Simulation summary

When the LiBGeO4(100) surface (I-4, #82) (6.8 Å film) is calculated with r²SCAN, the calculated lowest direct band-gap energy E_dir is 3.126 eV.
When the tin(IV) sulfide(110) surface (I-42d, #122) (8.1 Å film) is calculated with HSE06@PBE, the calculated lowest direct band-gap energy E_dir is 2.709 eV. Measurements on bulk SnS2 (CdI2 type (C6), P-3m1) find a smallest direct gap of 2.88 eV (direct transition, optical absorption).
When a 2D sheet of Cu2Bi2Al2S3Cl8 (P63/m, #176) (2 layers) is calculated with HSE06, the calculated lowest direct band-gap energy E_dir is 2.263 eV.
When Ga3NO3 (P63/m) is calculated with HSE06@PBE, the calculated lowest direct band-gap energy E_dir is 1.444 eV.
We ran HSE06@PBE on delafossite silver aluminum oxide (R-3m, #166) and found that its calculated lowest direct band-gap energy E_dir is 4.164 eV.
When the PbCdSSe(10-10) surface (P63mc, #186) (3.6 Å film) is calculated with GLLB-SC, the calculated lowest direct band-gap energy E_dir is 3.110 eV.
When the (110) surface of Si3C2Ge (C2221) (4.5 Å film) is calculated with HSE06@PBE (remark: doubtful: the gap is so narrow that the bands may be crossed or inverted), the calculated lowest direct band-gap energy E_dir is 0.376 eV.
We ran PBE+D3(BJ) on the B2Te5(100) surface (I4/m, #87) (8.0 Å film) and found that its calculated lowest direct band-gap energy E_dir is 0.884 eV.
When a 2D sheet of InSb3Te6 (Cm, #8) (2 layers) is calculated with PBE+D3(BJ), the calculated lowest direct band-gap energy E_dir is 0.482 eV.
When B2AsSb (R3m, #160) is calculated with PBE, the calculated lowest direct band-gap energy E_dir is 1.266 eV.
When the ordered CdSe0.5Te0.5(11-20) surface (R3m, #160) (6.7 Å film) is calculated with HSE06@PBE, the calculated lowest direct band-gap energy E_dir is 2.147 eV.
When a 2D sheet of SnSb2Te4 (R-3m, #166) (2 layers) is calculated with SCAN, the calculated lowest direct band-gap energy E_dir is 0.371 eV.
We ran PBE0@PBE on CsCl-type cesium iodide and found that its calculated lowest direct band-gap energy E_dir is 5.786 eV. Experimentally, it has a band gap of 6.3 eV (B2 (CsCl-type)).
We ran PBE+D2 on a 2D sheet of GeSb2Se2Te2 (R3m, #160) (1 layer) and found that its calculated lowest direct band-gap energy E_dir is 0.800 eV.
We ran HSE06@PBE on ordered Si0.5Sn0.5 (F-43m, #216) and found that its calculated lowest direct band-gap energy E_dir is 1.330 eV.
When PbZrS3 (Pnma, #62) is calculated with PBEsol, the calculated lowest direct band-gap energy E_dir is 0.896 eV.